When Nb2W2Mo (space group #8) (+1.5% (001) biaxial strain) is calculated with PET-OMat-S (machine-learned potential), the energy relative to the unstrained cell is 6.702 meV/atom and the mean in-plane stress, positive in tension is 4.334 GPa. We ran MACE-MPA-0 (machine-learned potential) on Li2TaNbO6 (space group #5) (-4.5% (001) biaxial strain) and found that its energy relative to the unstrained cell is 38.95 meV/atom and its mean in-plane stress, positive in tension is -11.89 GPa.